Calculated properties

crystal  space group  system  theory  remark  result
Si–H bond scission by NH2O⁻(aq) in the Si(OSiH3)2(SiH3)–H cluster representing the native oxide of Si  -  3 further explicit waters, etchant at 1 mol/L, associative path  PBE0-D3(BJ)/SMD//B3LYP-D4  this method missed its lab check; the change with temperature is unreliable  log10 of the reaction rate per bond in 1/s from the Eyring equation at 80 °C with 1 M etchant 5.9
surface reaction Al(CH3)2Cl* → Al(CH3)2* + Cl* over Al-terminated RuAl(100) with a preadsorbed cyclopentadienyl density of 3.1 per nm²  -  1.61 nm² cell  r²SCAN+rVV10//rev-vdW-DF2  the same calculation in rev-vdW-DF2 missed its lab check on clean surfaces' barriers; the barrier may be far too high, as the top wasn't joined to the reactant; any barrier to entering the layer is left out; no saddle, as the path falls straight to the products  maximum energy along the proposed reaction path, relative to the gas-phase reactant -0.48 eV
clean Al(110) surface after addition of 4.4 O/nm²  -  recoil ejection of O from the surface, kick along the outward normal to the O atom, which has 2 O-Al bonds to the surface and is outermost, 0.90 nm² cell at 0 K, one trajectory after a recoil of 10.63 eV  r²SCAN molecular dynamics  -  upward displacement of the O atom at 4.87 fs 0.54 Å; upward displacement of the O atom at 10.43 fs 1.07 Å; upward displacement of the O atom at 16.18 fs 1.51 Å; upward displacement of the O atom at 25.02 fs 2.03 Å; upward displacement of the O atom at 35.67 fs 2.56 Å; upward displacement of the O atom at 48.05 fs 3.07 Å
amorphous Al2O3 film on amorphous InGaZn4O7  -  Al atom (bonded to 5 O at 1.80 to 1.98 Å; 2.0 Å from the defect's centre; at the interface) at an O vacancy (charge +2; 0.1 Å into the amorphous Al2O3 from the interface) in a stack  r²SCAN ΔSCF on HSE06 geometries  atoms' shifts narrowly missed their lab check; one small model of the interface; includes a wider rearrangement of the stack; the frozen core made Al's shifts 12% off in test molecules  Al 2p BE shift vs. the same atom without the defect 0.86 eV
a-InGaO (In:Ga = 2:1)  -  O atom (bonded to 2 In and 1 Ga at 1.91 to 2.05 Å), defect-free, quenched sample 5  r²SCAN with semicore states  such values missed their lab check; a learned potential made the glass  ¹⁷O quadrupole coupling C_Q (eQV_zz/h) 4.30 MHz
Li interstitial in a-HfAl2O5  -  charge +1, mean over cells  r2SCAN  a learned potential made the glass  Bader atomic charge of Li at the TS of the hop 0.89 e; net spin moment at the migration saddle point 0.0 Bohr magnetons; Li nearest-neighbor distance at the top of the migration barrier 1.80 Å; distortion energy of the amorphous matrix at the saddle point for migration 1.48 eV
diamond cubic Si  Fd-3m  interstitial Ta, charge +2, 3 unpaired electrons, no free-carrier scattering, 1e20 defects/cm³  HSE06 (partly with r²SCAN force constants) + T-matrix and Boltzmann transport  the same calculation in r2SCAN missed its lab check on dopants that give free carriers; leaves out scattering by the defect's spin or reorientation  κL (300 K, massless defect, IFC perturbation only) 115 W m⁻¹ K⁻¹
1.4×10²¹ cm⁻³ Sn-doped InAlP2 (P-4m2 host, Al-site dopant fraction 12.5%)  -  ordered alloy, periodic array of neutral dopants, at the undoped r2SCAN lattice, no spin-orbit coupling  LAK on r²SCAN geometries  not checked against measurements  ratio of doped to pristine conduction band velocity where EF would lie with one electron per dopant, corrected for the array's zone folding 0.99; conduction-band spectral weight after unfolding, at the energy one electron per impurity atom would reach 76 %; Sn character of the conduction band at the Fermi level corresponding to one electron per dopant 14 %; percentage contribution of the replaced atom to the undoped conduction band, at the level it would fill to if each dopant gave one electron 2.8 %
wurtzite AlN  P63mc, No. 186  yttrium–vacancy complex (Y_Al–V_Al), charge -1, spin 1, about Cs symmetry  r²SCAN on HSE06 geometries  -  total aluminum spin population 0.01 electrons; total nitrogen spin population 1.99 electrons; total yttrium spin population 0.01 electrons
amorphous In-Ga oxide (In:Ga = 1:5)  -  O atom (neighbours Ga at 1.84 Å (which has 5 O), Ga at 1.98 Å (5 O), In at 2.07 Å (6 O)), defect-free, quenched sample 1, 1 eV broadening, energy scale calibrated to ZnO's measured peak  r²SCAN with half a core hole  such values missed their lab check; a learned potential made the glass  rising-edge energy at 0.25 Mb in the O K-edge absorption spectrum 532.14 eV; O K-edge absorption centroid position in the 528–548 eV window 539.26 eV; O K-edge XANES peak energy (peak 1 of 3) 534.2 eV; absorption peak position E_peak at the O K edge (peak 2 of 3) 540.5 eV; O K-edge XANES peak position (peak 3 of 3) 542.0 eV
H-passivated Ge(110) (one H per top Ge atom) in which 6.6 H/nm² have been swapped for Br  -  removal of one surface atom as GeBr2(g), 1.36 nm² cell  HSE06//r²SCAN+rVV10  not checked against measurements; an upper bound  removal energy at the easiest site found, with any ligands taken from the surface 2.13 eV
gaseous CrO2(NEtMe)2  -  name: bis(ethylmethylamido)dioxochromium  G0W0@ωB97X-D3(BJ)//ωB97X-D3(BJ)  not checked against measurements  EB of occupied level 25 (numbered from the HOMO, degenerate levels grouped) 28.0 eV
monoclinic HfO2  P21/c, No. 14  niobium–vacancy complex (Nb_Hf–V_O), charge 0, spin 1/2, on the O site with 4 Hf at a mean 2.20 Å, about C1 symmetry, nucleus: Hf with 6 O at 2.02 to 2.26 Å, 3.33 Å from the atom with the most spin  PBEsol on HSE06 geometries  -  Voronoi spin population of the atom 0.014 electrons
ordered Hf0.5Zr0.5O2  Pc, No. 7  lanthanum–hydrogen complex (La_Hf–H_i), polar orthorhombic phase, Hf and Zr in alternate (001) planes, charge -1, spin 1/2, about C1 symmetry, nucleus: Zr with 7 O at 2.07 to 2.30 Å, with the most spin  HSE06  hardly checked against measurements for such a metal; this charge is never the stable one; much of the isotropic part may be the PAW potential's error; the isotropic part is numerically unsure by about 3 MHz; the orbital term is left out, and may be large; the isotropic part lacks core polarization  ⁹¹Zr isotropic hyperfine coupling constant 18.3 MHz
InGaZnO4 in the amorphous state  -  O atom (neighbours Zn at 1.95 Å (which has 4 O), Zn at 1.98 Å (3 O), In at 2.08 Å (5 O), Zn at 2.23 Å (5 O); 2.74 Å from the defect) at an O vacancy with one H 4.2 Å away (charge -1; as H on metal; the missing O was bonded to 2 In, 1 Ga and 1 Zn; the metals nearest to the vacant site are In at 1.6 Å, In at 2.0 Å, Zn at 2.2 Å, Ga at 3.3 Å and Ga at 3.4 Å)  LAK on r²SCAN geometries  such values missed their lab check; a learned potential made the glass; metals trap two of the electrons, and in HSE06 such forms are almost never as stable as charge +1  ¹⁷O quadrupole coupling C_Q (eQV_zz/h) 2.17 MHz; asymmetry ηQ of the quadrupole coupling tensor 0.53
amorphous HfO2 on monolayer MoS2  -  Mo atom (bonded to 5 S at 2.37 to 2.40 Å; 2.3 Å from the defect's centre; 3.0 Å into the monolayer MoS2 from the other interface) at an S vacancy (charge -2; spin moment 2 μB; 1.5 Å into the monolayer MoS2 from the interface) in a stack  PBEsol ΔSCF on HSE06+D3(BJ) geometries  atoms' shifts narrowly missed their lab check; one small model of the interface; the mean of any spin-split line  Mo 3d BE shift vs. the same atom without the defect -1.30 eV
Mg-doped rock-salt SrO (4 Mg replacing Sr in 16 formula units)  -  one quasi-random cell, stress-free, space group P1  r²SCAN+rVV10  not checked against measurements  VBM O fraction 0.92; VBM Sr fraction 0.08; CBM Sr fraction 0.57; CBM O fraction 0.28; CBM Mg fraction 0.15
Te-doped BAs (F-43m, 6.25% of As sites substituted, 2.3×10²¹ cm⁻³)  -  periodic array of neutral dopants, at the undoped r2SCAN lattice, no spin-orbit coupling  HSE06 on r²SCAN geometries  this method missed its lab check  theoretical ΔEg on doping (host-like band edges) -0.113 eV
a-GaZnO (Ga:Zn = 1:5)  -  Zn atom (bonded to 4 O; 2.92 Å from the defect) at an O vacancy holding one H (charge +1; as H on metal; the missing O was bonded to 5 Zn; nearest metals Zn at 2.1 Å, Zn at 2.1 Å, Zn at 2.4 Å, Zn at 2.4 Å and Zn at 2.8 Å)  HSE06 on r²SCAN geometries  such values missed their lab check; a learned potential made the glass  QCC C_Q for Zn-67 35.4 MHz
uncovered (0001) face of cobalt  -  surface Co atom (bonded to 9 Co, and to Si of the adsorbate; level with the adsorbate-free surface's top heavy atom) beside the adsorbed product of the step SiH3(NiPr2) → SiH3* + NiPr2*, coverage 1.19 per nm²  RPBE ΔSCF on r²SCAN+rVV10 geometries  its lab check passed, but had no case like this; its calibration, in a metal, may not carry over; the product may have lower forms; about the mean of a spin-split line  Co 2p3/2 BE (vs. EF, one-point calibration to experiment) 778.25 eV
rutile GeO2  -  iron on the germanium site (Fe_Ge), charge 0, spin 1, about D2h symmetry  PBEsol on HSE06 geometries  -  total iron spin population 1.63 electrons; total germanium spin population 0.00 electrons; total oxygen spin population 0.37 electrons
Al(iPr-amd)(C2H5) adsorbed on Al/Cu-terminated θ-CuAl2(101)  -  iPr-amd: N,N'-diisopropylacetamidinate  RPBE//rev-vdW-DF2  the same calculation in rev-vdW-DF2 missed its lab check  formation energy (reference phases: Al(s), CH4(g), NH3(g), H2(g)) 9.34 eV
hexagonal Ti2AlC  P63/mmc, No. 194  niobium diffusion via vacancies, on Al's site, paired with a vacancy of Al  optB86b-vdW on r²SCAN geometries  not checked against measurements; an upper bound; activation energies built on it missed their lab check  Em in the (001) plane 0.62 eV; energy of the highest solute–vacancy exchange transition state above the lowest-energy solute–vacancy pair 0.58 eV
HfSiO4 in the amorphous state  -  reaction Hf-O + CH3OH → Hf-OCH3 + H-O of one molecule with one Hf-O bond, at one 2.02 Å bond picked as typical, with the attacked Hf bonded to 6 O, and the leaving O to 3 Hf at angles of 113° and 147° to the bond  r²SCAN on r²SCAN+rVV10 geometries  barely checked against measurements; a learned potential made the glass; other bonds change too; probably about 0.2 eV too low, to judge by coupled cluster on molecules; the search is unsure in glasses with a metal; includes the molecule's move from another atom, where it may react more easily; the attacked bond doesn't fully break  activation energy relative to the molecule's lowest-energy state next to the bond 0.79 eV